DFT results

Compound  Space group  System  Theory  Result
TiHg2CsI8  #2  -  r2SCAN+U+rVV10  main component Vzz of the EFG tensor at Hg 23.7 ×10²¹ V/m²; Hg-site field-gradient asymmetry parameter 0.89
Sn2Sr5Sb  #140  -  r2SCAN  shortest Sn–Sn distance 2.98 Å; first-neighbor distance r(Sr–Sn) 3.43 Å; first-neighbor distance r(Sr–Sb) 3.61 Å
cubic Laves phase Ir2Gd  -  193Ir Mössbauer parameters  r2SCAN  Mössbauer quadrupole splitting of iridium -3.50 mm/s; main component Vzz of the EFG tensor at Ir -22.7 ×10²¹ V/m²; Ir-site field-gradient asymmetry parameter 0.00
CaAuInGa  Cmc21  197Au Mössbauer spectrum  r2SCAN  Mössbauer quadrupole splitting of gold -0.90 mm/s; main component Vzz of the EFG tensor at Au -8.29 ×10²¹ V/m²; Au-site field-gradient asymmetry parameter 0.36